Q: What does HSE give for LiTcO2F4 in P-421m?
A: The calculated least direct gap is 4.23 eV.

Task: estimate the r²SCAN result for the (001) surface plane of Mo2IrPt in Pmma.
Answer: surface energy 2.28 J/m2

Q: What does r²SCAN give for the (114) surface plane of Y3ZrPt12 in P4/mmm?
A: The work function is 4.53 eV.

Task: estimate the r²SCAN result for Co3NiIr2 in Pm.
Answer: net moment 1.33 μB/atom